orthorhombic Nb₂Cs₅S₄Cl₉ [Immm, #71] | r2SCAN+rVV10 | pressure derivative of the band gap -89.6 meV/GPa | theoretical band gap volume deformation potential 1.65 eV | theoretical change in the smallest direct energy gap per unit volumetric strain 1.65 eV | incompressibility K 18.5 GPa